Ba2LaSbO6 in Fm-3m
functional: DFT (r2SCAN)
calculated least direct gap: 4.94 eV
calculated band gap with spin-orbit coupling: 4.94 eV

AlBr3·6H2O in No. 167
functional: r²SCAN+rVV10
volume: 11.7 Å³/atom